{"compound": "orthorhombic MoPSb", "space_group": "Cmc2_1", "method": "GGA-PBEsol", "density of states N(E) averaged over approximately E_F ± 0.2 eV [states/eV per atom]": 0.220}
{"compound": "tetragonal MnPt4Ni5 intermetallic", "space_group": "P4/m", "method": "optB88-vdW", "density of states N(E) averaged over approximately E_F ± 0.2 eV [states/eV per atom]": 1.466, "spin polarisation in the vicinity of the Fermi level [%]": -16.98, "largest on-site spin moment [μ_B]": 3.261}
{"compound": "hexagonal Hf6VSb2 (hafnium vanadium antimonide)", "space_group": "P-62m", "system": "at 3 GPa", "method": "r²SCAN", "density of states N(E) averaged over approximately E_F ± 0.2 eV [states/eV per atom]": 0.713}
{"compound": "rhombohedral LaPdCuLi intermetallic", "space_group": "R3m", "system": "+3.6% shear strain between [11-20] and [1-100]", "method": "vdW-DF2", "density of states N(E) averaged over approximately E_F ± 0.2 eV [states/eV per atom]": 0.494, "mean Fermi velocity ⟨v_F⟩ [10⁵ m/s]": 4.298}
{"compound": "orthorhombic CoIrNiAl intermetallic", "space_group": "Pmmm", "method": "MS-B86bl", "density of states N(E) averaged over approximately E_F ± 0.2 eV [states/eV per atom]": 0.721, "mean Fermi velocity ⟨v_F⟩ [10⁵ m/s]": 3.625, "spin polarisation in the vicinity of the Fermi level [%]": -16.64, "largest on-site spin moment [μ_B]": 1.634}
{"compound": "tetragonal Ta4VW5 intermetallic", "space_group": "P4/mmm", "method": "GGA-PBEsol", "density of states N(E) averaged over approximately E_F ± 0.2 eV [states/eV per atom]": 0.705, "G_Hill [GPa]": 74.73, "Young's modulus (Voigt–Reuss–Hill average) [GPa]": 204.8, "elastic modulus C11 [GPa]": 382.4, "elastic modulus C12 [GPa]": 197.8, "elastic modulus C13 [GPa]": 204.5}
{"compound": "Ca3RuO6", "space_group": "C2/m", "system": "on the lattice of Ba3RuO6", "method": "r²SCAN", "remark": "doubtful: a control may not isolate what it is meant to, or may not be quite as described", "density of states N(E) averaged over approximately E_F ± 0.2 eV [states/eV per atom]": 0.375}
{"compound": "Ca2Ir2Al", "space_group": "Immm", "system": "+1.5% uniaxial strain along [001], other dimensions held", "method": "GGA-PBEsol", "density of states N(E) averaged over approximately E_F ± 0.2 eV [states/eV per atom]": 0.474, "strain energy [meV/atom]": 1.701, "uniaxial stress (+ tensile, − compressive) [GPa]": 1.814}